Calculated properties

[DFT-r2SCAN] BaSr3Mg2Sb2As2 (space group No. 8): directional harmonic mean hole mass ⟨1/m_h*⟩⁻¹ = 0.453 m_0, highest phonon frequency at q = 0 for the cell used in the calculation = 255.2 1/cm, energy of mixing ΔE_mix (reference states: BaSr3Mg2Sb4 and BaSr3Mg2As4, both in space group Cm) = -2.261 meV atom⁻¹
[DFT-PBEsol] Cs2Ag2TiSe4 (space group No. 21): directional harmonic mean hole mass ⟨1/m_h*⟩⁻¹ = 0.728 m_0, G_Hill = 14.44 GPa, E_VRH = 36.42 GPa, isotropic Poisson ratio (VRH) = 0.261, speed of sound (longitudinal, polycrystalline) = 2.899 km/s
[DFT-PBEsol] KInP2S6 (space group No. 44) (remark: doubtful): directional harmonic mean hole mass ⟨1/m_h*⟩⁻¹ = 0.773 m_0
[mBEEF] Sr4PbTe5 (space group I4/m): directional harmonic mean hole mass ⟨1/m_h*⟩⁻¹ = 0.324 m_0